amorphous InGaZnO4 (cooled at 3 K/ps), O atom (bonded to 1 In, 1 Ga and 2 Zn at 1.85 to 2.42 Å), defect-free, quenched sample 3 by r2SCAN (remark: such values missed their lab check; a learned potential made the glass; the sign means little, as η is near 1) → ¹⁷O quadrupolar coupling constant C_Q -2.49 MHz, asymmetry parameter η of the electric field gradient tensor 0.91